Computed values

| formula | space group | method | result |
|---|---|---|---|
| CaGeSe2 | P4/mmm | r²SCAN shifted to the HSE06 gap | long-wavelength refractive index 4.05; clamped-ion dielectric permittivity ε(∞) 16.4; n at 589 nm 5.19; optical birefringence (λ → ∞) 0.192; optical birefringence at 589 nm 0.787; direct-transition absorption onset at α = 1 × 10⁴ cm⁻¹ 0.95 eV |
| TlErSnCl6 | P312 | r²SCAN+rVV10 shifted to the HSE06 gap | long-wavelength refractive index 1.90; clamped-ion dielectric permittivity ε(∞) 3.62; n at 589 nm 1.96; optical birefringence (λ → ∞) 0.054; optical birefringence at 589 nm 0.061; Abbe number Vd 21 |
| Rb2SeI4 | I4/mmm | r²SCAN+rVV10 shifted to the HSE06 gap | long-wavelength refractive index 2.18; clamped-ion dielectric permittivity ε(∞) 4.77; n at 589 nm 2.43; optical birefringence (λ → ∞) 0.670; optical birefringence at 589 nm 0.953; direct-transition absorption onset at α = 1 × 10⁴ cm⁻¹ 2.92 eV |
| Cs3Ac2NpSe6 | C2/m | r²SCAN+rVV10 shifted to the HSE06 gap | long-wavelength refractive index 2.17; clamped-ion dielectric permittivity ε(∞) 4.70; n at 589 nm 2.30; optical birefringence (λ → ∞) 0.110; optical birefringence at 589 nm 0.186; direct-transition absorption onset at α = 1 × 10⁴ cm⁻¹ 2.44 eV |